Compound & Space group & System & Functional & Remark & Result & measured \\
\hline
CuGe2As3(010) surface & Imm2, #44 & thickness t = 5.9 Å & r2SCAN+SOC & - & γ_surf 0.68 J m-2 & - \\
avogadrite (potassium tetrafluoroborate) & - & - & hybrid DFT (HSE06) & - & enthalpy of formation -3.17 eV atom⁻¹ & formation enthalpy = -1887 kJ/mol (single crystal, 298 K, reaction calorimetry) \\
TaSe2 & Cmce & sheet, 3 layers & rVV10 & - & cleaving energy 0.46 J m-2 & - \\
orthorhombic ruthenium diboride & - & Ga replacing B, doped with 25% gallium & DFT (r2SCAN) & - & a-axis lattice constant 2.931 Å; unit-cell parameter b 5.127 Å; c 4.246 Å; relative change in volume per atom 18.11 % & - \\
Au3Ag2In2 & C2/m & (100) surface, 11.8 Å film & DFT-LDA & - & density of states within about 0.2 eV of the Fermi energy 0.278 states/eV per atom & - \\
ordered Cd0.5Zn0.5Se0.75Te0.25 & Pm, #6 & As replacing Se (site 5 of 6), 1-in-12 replacement & r2SCAN+D3(BJ)-ATM & - & calculated HOMO-LUMO gap 0.000 eV & - \\
FePtCu & Imm2 & (100) surface, 4.0 Å film & hybrid DFT (HSE06) & doubtful & vacuum work function 4.24 eV & - \\
TiCrP8 & C2, #5 & - & MACE-MPA-0 (machine-learned potential) & - & Voigt–Reuss–Hill shear modulus 50.34 GPa; Hill Young's modulus E_H 128.1 GPa; maximum phonon frequency at Γ (simulation cell) 432.8 cm^-1; mixing enthalpy with respect to C2/c CrP4 and C2/c TiP4 26.05 meV atom⁻¹; polycrystalline Poisson's ratio ν (Hill average) 0.272; longitudinal sound speed in the polycrystalline material 6.621 km s⁻¹ & - \\